a-SiO$_2$ with an OH site density of 4.1 sites/nm², reaction C4H7O2* + H* → C3H8 + CO2* at a full inhibitor layer of butanoic acid (bound by nPrCOOH + OH* → C4H7O2* + H2O; 3.4 per nm²), 1.45 nm² supercell
functional: r²SCAN+rVV10
remark: this method missed its lab check on layers' densities and losses; a higher saddle may lie on the way; one patch of a glass that a learned potential made; the slab has a lower form
activation barrier: 3.54 eV